Simulation summary

Task: estimate the LDA result for Ag2Hg4B2Se3S5 (P1) (remark: doubtful: it includes the strain energy of another functional's geometry).
Answer: enthalpy of mixing ΔH_mix from the Pmn21 end members AgHg2BS4 and AgHg2BSe4 -6.041 meV per atom